PdSi (No. 62), palladium atoms randomly occupying silicon lattice sites, 6.2 defects per 100 lattice sites, i.e. 12% of the Si sublattice
functional: DFT-PBEsol
remark: a cell changed shape, which a film might not allow
typical nearest-neighbour Si–Si separation: 2.68 Å
typical separation of Si from its nearest Pd neighbour: 2.40 Å
typical nearest-neighbour Pd–Pd separation: 2.74 Å

a-SiO2 with a surface OH coverage of 4.1 per nm², reaction [C5H9O2]* + Ru(EtCp)2 → EtCp* + [C5H9O2]Ru(EtCp) (Ru(EtCp)2 = bis(ethylcyclopentadienyl)ruthenium) at a full inhibitor layer of pivalic acid (bound by tBuCOOH + OH* → C5H9O2* + H2O; 2.8 per nm²), less one molecule per cell,, 1.45 nm² supercell
functional: HSE06-D3(BJ)//r2SCAN+rVV10
remark: not checked against measurements; from a constrained structure, not a true saddle; one patch of a glass that a learned potential made; the slab has a lower form
energy of the transition state with respect to the separated reactants: 4.40 eV
activation energy Ea referenced to the adsorbed state: 5.42 eV